We ran r2SCAN meta-GGA on Sm2SiO4Te [Pbcm] and found that its vibrational free energy (50 K) is 65 meV/atom, its vibrational free energy (100 K) is 62 meV/atom, its vibrational free energy (200 K) is 50 meV/atom, its vibrational free energy (298 K) is 30 meV/atom, its vibrational free energy (600 K) is -69 meV/atom and its vibrational free energy (1000 K) is -255 meV/atom.
When Ga2Te5 [I4/m] is calculated with r²SCAN+rVV10, the vibrational free energy (50 K) is 20 meV/atom, the vibrational free energy (100 K) is 13 meV/atom, the vibrational free energy (200 K) is -15 meV/atom, the vibrational free energy (298 K) is -55 meV/atom, the vibrational free energy (600 K) is -220 meV/atom and the vibrational free energy (1000 K) is -500 meV/atom.